DFT results

## Sn hopping along Si⁴⁺-S(for O)-Si⁴⁺ in amorphous SiO2, model B (across 9: Si-O-Si 129°) at -3.9% strain with charge +1
HSE06 results
energy after the jump minus energy before: -2.44 eV